Calculated properties

crystal & symmetry & system & theory & remark & result \\
\hline
CuGeAsS & R3m, #160 & - & PBEsol & - & mean atomic volume 19.7 Å3/atom \\
Co$_{5}$Ba$_{2}$Ge$_{4}$ & C2/m, #12 & - & GAM & doubtful: it includes the strain energy of another functional's geometry & ΔH$_{f}$ -0.01 eV per atom \\
Ag$_{3}$Au$_{3}$Mg$_{2}$ & Immm, #71 & - & PET-OMat-S (machine-learned potential) & - & mean atomic volume 18.0 Å3/atom \\
Co$_{2}$IrSc$_{4}$(0001) surface & R$\bar{3}$m, #166 & film 14.2 angstroms in thickness & r2SCAN & - & avg. NN distance r$_{NN}$ 2.661 angstrom; slab thickness between the outermost nuclei 12.51 angstrom; shortest interatomic contact 2.654 angstrom \\
Mn$_{6}$BSi$_{2}$ & P$\bar{6}$2m, #189 & - & PBEsol & - & net magnetic moment μ 0.80 μ_B/atom \\
AlTi$_{2}$RhCu$_{2}$ & I4/mmm, #139 & - & r2SCAN & - & ρ$_{calc}$ 7.004 g/cm³; avg. NN distance r$_{NN}$ 2.593 angstrom; cell parameter a 4.187 angstrom; lattice constant c 19.09 angstrom; average distance between Al and its 14 nearest neighbours 2.788 angstrom; average distance between Ti and its 14 nearest neighbours 2.811 angstrom \\
AgCsCl$_{3}$ & I4/mmm, #139 & neutral silver-site vacancy (6-fold site), 40-atom supercell & HSE12s & - & DOS within ~0.4 eV of E$_{F}$ 0.247 states/eV per atom \\
Al$_{2}$GaN$_{3}$(100) surface & C2/m, #12 & film 18.5 angstroms in thickness & optB88-vdW & - & E$_{vac}$ − E$_{VBM}$ 4.99 eV \\
Li$_{8}$N$_{2}$Te & I4$_{1}$md, #109 & selenium-for-nitrogen substitution, 1 of 8 replaced & r²SCAN+rVV10 & - & energy of substitution 0.06 eV \\
Pd$_{6}$TaCa & P4/mmm, #123 & indium-for-palladium substitution (next to 4 Ca and 8 Pd), 1 of 24 replaced & r2SCAN & - & energy of substitution 0.08 eV \\
La4Pt3Cu & Pmm2 & Al substituting for Pt (site 3 of 3), 1 in 12 & r2SCAN & - & DOS within ~0.4 eV of E$_{F}$ 0.765 states/eV per atom \\
PdPt$_{4}$CrP & P4/mmm, #123 & - & PBEsol & - & cell parameter a 3.892 angstrom; lattice constant c 6.791 angstrom \\
ordered PdIn$_{0.5}$Al$_{0.5}$ & P4/mmm, #123 & - & PET-OMat-S (machine-learned potential) & - & stiffness matrix element C44 46.77 GPa; VRH Poisson's ratio 0.343; longitudinal sound velocity v$_{l}$ (polycrystalline) 4.407 km/s; aggregate shear-wave velocity V$_{S}$ 2.156 km/s; elastic Debye temperature θ$_{D}$ 284.1 K \\
barium aluminum sulfide & P4/nbm, #125 & - & HSE06 & - & ΔH$_{f}$ -1.67 eV per atom \\
PtTi$_{2}$(100) surface & I4/mmm, #139 & film 7.8 angstroms in thickness & r²SCAN+SOC & - & electron work function 3.70 eV \\
Ni$_{4}$YbB & P6/mmm, #191 & palladium-for-nickel substitution (6-fold site), 1 of 24 replaced & r2SCAN & doubtful: it includes the strain energy of another functional's geometry & energy of substitution -0.54 eV \\